First-principles data

- clean Si(001)-(2×1), reaction GeH4(g) → GeH3* + H* (dissociative adsorption; GeH3 goes to the Ge atom and H to the Si atom) at neighbouring atoms of two dimers in one row (bare Si and bare Ge), 2.36 nm² supercell: RPBE//r²SCAN+rVV10 (remark: r2SCAN+rVV10 missed its lab check on barriers; a state with two lone dangling bonds may have a lower, spin-polarized form) activation barrier (from the adsorbed state) 0.38 eV, transition-state energy (relative to the separated reactants) 0.51 eV, reverse barrier 1.62 eV, overall barrier (largest rise from any state to a later one) 0.51 eV
- dried amorphous SiO2, with strained, exposed Si and 1.4 free OH per nm², reaction O-H* + HfCl4 → O-HfCl3* + HCl (first ligand exchange), 1.45 nm² supercell: HSE06-D3(BJ)//r²SCAN+rVV10 (remark: r2SCAN+rVV10 missed its lab check on barriers; a higher saddle may lie on the way; a lower path may exist; one patch of a glass that a learned potential made) activation barrier (from the adsorbed state) 0.94 eV, transition-state energy (relative to the separated reactants) -0.41 eV, reverse barrier (from the adsorbed products) 0.52 eV, overall barrier (largest rise from any state to a later one, desorption included) 0.94 eV
- Si(111), with one H on each top Si atom, etch step (*Si)GeHCl2 + HF(g) + H2O(g) → *SiH + GeHCl2F(g) + H2O(g) (HF breaking the last Ge-Si back bond, with H2O as the proton's relay), 1.15 nm² cell: RPBE//r²SCAN+rVV10 (remark: r2SCAN+rVV10 missed its lab check on barriers) activation barrier (from the adsorbed state) 2.26 eV, transition-state energy (relative to the separated reactants) 1.92 eV, reverse barrier (from the adsorbed products) 2.12 eV
- otherwise clean Ge(001)-2×1, reaction Br* + H* → HBr(g) (recombinative desorption) at neighbouring atoms of two dimers in one row (Ge-Br and Ge-H), 2.56 nm² cell: HSE06-D3(BJ)//r²SCAN+rVV10 (remark: r2SCAN+rVV10 missed its lab check on barriers; no saddle was found) activation barrier 1.94 eV
- Re(0001) bearing 1.0 terrace F per nm², etch step *Re + *F → ReF(g) (the Re is an adatom, and takes F from the terrace), 1.05 nm² supercell: r²SCAN+rVV10 (remark: not checked against measurements; a higher saddle may lie on the way) activation barrier 0.44 eV, reverse barrier (from the adsorbed products) 1.41 eV
- β-Si3N4(0001) with 6.0 × 10¹⁴ NH2/cm² and 6.0 × 10¹⁴ NH/cm², etch step (*N)2(*NH)TiF + HF(g) + H2O(g) → (*N)2TiF2···*NH2 + H2O(g) (HF adding across the Ti-N back bond (to *NH), with H2O as the proton's relay; Ti in place of the reacting Si atom), cell area 1.50 nm²: r²SCAN+rVV10 (remark: this method missed its lab check on barriers; a lower path may exist) activation barrier (from the adsorbed state) 0.74 eV, transition-state energy (relative to the separated reactants) -0.56 eV, reverse barrier (from the adsorbed products) 0.91 eV
- amorphous HfO2 with 6.7 OH per nm², reaction OH* + imidazole → N2C3H3* + H2O, 1.19 nm² cell: ωB97M-V//r²SCAN+rVV10 (remark: r2SCAN+rVV10 missed its lab check on barriers; one patch of a glass that a learned potential made) activation barrier (from the adsorbed state) 0.77 eV, transition-state energy (relative to the separated reactants) -0.86 eV
- fluorinated β-Ga2O3(010) with 11.6 F/nm², ligand transfer F* + Si(CH3)4 → CH3* + SiF(CH3)3, which hands CH3 to a top Ga atom (originally bonded to 3 F and 2 O), 1.37 nm² supercell: r²SCAN+rVV10 (remark: this method missed its lab check on barriers; a lower path may exist; the surface is metastable, as it has a lower form) activation barrier (from the adsorbed state) 0.65 eV, transition-state energy (relative to the separated reactants) -0.19 eV, reverse barrier (from the adsorbed products) 1.31 eV
- clean (100) surface of TiN, reaction SiH3(NSi2H6) → SiH2(NSi2H6)* + H*, surface cell area 1.16 nm²: r²SCAN+rVV10 (remark: this method missed its lab check on barriers) activation barrier (from the adsorbed state) 1.03 eV, transition-state energy (relative to the separated reactants) -0.88 eV
- clean Ru(0001) surface, reaction [CH2O3S]H* + RuO4 → [CH2O3S]ORuO2(OH)* at a full inhibitor layer of methanesulfonic acid (bound by MeSO3H → CH3SO3* + ½ H2; 5.7 per nm²), surface cell area 1.57 nm²: rev-vdW-DF2//r²SCAN+rVV10 (remark: not checked against measurements; the adsorbed precursor is ionized, so this holds only at about one per cell) activation barrier (from the adsorbed state) 1.45 eV
- amorphous Al2O3 with 7.2 F/nm², ligand transfer F* + SiHCl(CH3)2 → H* + SiFCl(CH3)2, which hands H to a top Al atom (originally bonded to 2 O and 2 F), 1.11 nm² supercell: rev-vdW-DF2//r²SCAN+rVV10 (remark: r2SCAN+rVV10 missed its lab check on barriers; one patch of a glass that a learned potential made; the barrier may be largely the molecule's release from another site; the surface is metastable, as it has a lower form) activation barrier (from the adsorbed state) 1.16 eV, transition-state energy (relative to the separated reactants) 0.38 eV, reverse barrier (from the adsorbed products) 0.57 eV, overall barrier (largest rise from any state to a later one, desorption included) 1.16 eV